Simulation summary

compound & symmetry & functional & result \\
\hline
gadolinium gallium borate & R32, #155 & r2SCAN & net magnetization 0.42 T \\
BiLaSe$_{3}$ & P2$_{1}$/m, #11 & r²SCAN+rVV10 & elastic constant C$_{11}$ 77.9 GPa; elastic constant C$_{12}$ 37.0 GPa; elastic constant C$_{13}$ 44.0 GPa; elastic constant C$_{22}$ 99.8 GPa; elastic constant C$_{23}$ 38.7 GPa; elastic constant C$_{33}$ 97.1 GPa \\